Calculated properties

[r2SCAN meta-GGA] Zr6TiSb2 in P-62m: Im ε_inter at ħω = 3 eV = 15, Im ε_inter at ħω = 5 eV = 9.7
[r²SCAN shifted to the HSE06 gap+SOC] rhombohedral Na4Pa3NbN8 in R-3m, No. 166: refractive index perpendicular to the c axis at 589 nm = 3.02, refractive index at 589 nm for light polarized along c = 2.32
[r2SCAN meta-GGA] rhombohedral Y2PdAl6Si4 in R-3m, No. 166: average interband contribution to Im(ε) in the 800–2500 nm range = 19
[r2SCAN meta-GGA] TiV3Ga2 in C2/m: DOS(EF) = 0.49 per eV per atom
[r2SCAN meta-GGA] trigonal Y4Co3 in P-3, No. 147: atomic volume = 22.0 Å³/atom
[r2SCAN meta-GGA] hexagonal Ti5Co in P63/mmc, No. 194: magnetisation μ0M = 0.013 T, spin polarization P at the Fermi energy = 0.0 %
[r2SCAN meta-GGA] Sc2InSn in P4/mmm: real part of the dielectric function at 633 nm = 3.8, ε2 at 633 nm = 16
[r2SCAN meta-GGA] NaLa2RuO6 in P21/c: electron effective mass = 4.30 m_0